Simulation summary

## zinc blende GaP (F-43m, No. 216), V_P defect, net magnetization 1 μB (q = +2), 0 μB (q = +1)
HISS results
remark: one charge is never the lowest (negative U); other motions may carry the capture; such barriers missed their lab check, and real ones can be far lower
Marcus capture barrier (electron capture at charge +2): 0.88 eV

## low quartz (SiO2), Ga_Si–Zr_Si, overall spin moment 2 μB when the defect charge is +1, 1 μB when it is 0, metastable arrangement when it is +1
r²SCAN results
remark: the same atoms are lower as another defect; one charge would lose its carrier to a band; depends on the cell's size; from an extrapolated curve; such barriers missed their lab check, and real ones can be far lower
Marcus capture barrier (hole capture at charge 0): 0.23 eV

## monoclinic ZrO2, Tc_Zr defect, net magnetization 2 μB (q = +1), 3 μB (q = 0)
HISS results
remark: such barriers missed their lab check, and real ones can be far lower
Marcus capture barrier (electron capture at charge +1): 0.95 eV

## Si-I, Bi_Si–Si_i, overall spin moment 1 μB when the defect charge is +2, 0 μB when it is +1, metastable arrangement when it is +2
HISS results
remark: one charge is never the lowest (negative U); the pair isn't bound at some charges; one vibration describes it poorly; such barriers missed their lab check, and real ones can be far lower
Marcus capture barrier (electron capture at charge +2): 0.42 eV
classical capture barrier from the configuration-coordinate curves (hole capture at charge +1): 0.00 eV
Marcus capture barrier (hole capture at charge +1): 0.00 eV

## hexagonal La2O3 (P-3m1), Sb on La's site, net spin 1 μB at charge -1 and 0 μB at charge -2, in a metastable form at charge -2
HSE06 results
remark: one charge is never the lowest (negative U); the host also self-traps holes; such barriers missed their lab check, and real ones can be far lower
Marcus capture barrier (hole capture at charge -2): 1.23 eV

## zinc blende GaAs (F-43m, No. 216), Zn_Ga–V_As, overall spin moment 1 μB when the defect charge is +1, 0 μB when it is 0, metastable arrangement when it is 0
HSE06 results
remark: one charge is never the lowest (negative U); other motions may carry the capture; one vibration describes it poorly; from an extrapolated curve; such barriers missed their lab check, and real ones can be far lower
Marcus capture barrier (electron capture at charge +1): 0.11 eV

## 4H-SiC (P6_3mc, No. 186), Be_Si–Cl_C, C on h and Si on k, m = 0 μB at charge +1, m = 1 μB at charge 0, q = +1 in a metastable configuration
r²SCAN results
remark: depends on the cell's size; the carrier changes its orbital on the way; such barriers missed their lab check, and real ones can be far lower
Marcus capture barrier (electron capture at charge +1): 0.00 eV
classical capture barrier from the configuration-coordinate curves (hole capture at charge 0): 1.00 eV
Marcus capture barrier (hole capture at charge 0): 0.99 eV